DFT results

When potassium niobium vanadium oxide (K2NbVO6) [Pm, no. 6] is calculated with r²SCAN, the magnetization M is 0.00 μB per atom.
We ran r²SCAN on BaBi2O4 [C2/m] and found that its magnetization M is 0.00 μB per atom.